DFT results

Ta3O8 (space group Pmma), [010] axis strained uniaxially by +1.5%
functional: r2SCAN+SOC
density of states within about 0.4 eV of the Fermi level: 0.429 states/eV per atom

Ba2Bi2O5 (space group P21/c)
functional: DFT-r2SCAN
calculated band gap: 2.3 eV

MgRuAl (space group Amm2)
functional: vdW-DF3-opt1
formation energy: -0.3 eV/atom

CuSnS3 (space group P21/m)
functional: rev-vdW-DF2
density of states within about 0.2 eV of the Fermi level: 0.343 states/eV per atom